Computed values

compound & symmetry & system & method & min. optical phonon freq. at Γ (imag. as negative) [cm^-1] \\
\hline
trigonal InBNP & P3m1 & - & LDA & 128.6 \\
rhombohedral GaAlO$_3$ & R3c & at a pressure of 2.5 GPa & PET-MAD-S 1.6 (machine-learned potential) & 199.8 \\